{"formula": "polar Pca2_1 Hf0.5Zr0.5O2(001) slab between the (110) faces of two molybdenum electrodes shorted together", "case": "8 cation planes thick, ordered alloy, bcc Mo strained to fit the film, abrupt single-domain model, polarization counted from cubic fluorite, with 1 O removed for each outermost cation at its top interface, polarized away from the top interface, at the interface that the polarization points toward", "xc": "r2SCAN+rVV10", "remark": "not checked against measurements", "areal density of contacts from the film's O to the electrode's Mo [per nm²]": 11.4, "shortest length of contacts from the film's O to the electrode's Mo [Å]": 2.11, "mean length of contacts from the film's O to the electrode's Mo [Å]": 2.18, "areal density of contacts from the film's Zr to the electrode's Mo [per nm²]": 13.9, "shortest length of contacts from the film's Zr to the electrode's Mo [Å]": 2.80, "mean length of contacts from the film's Zr to the electrode's Mo [Å]": 3.18}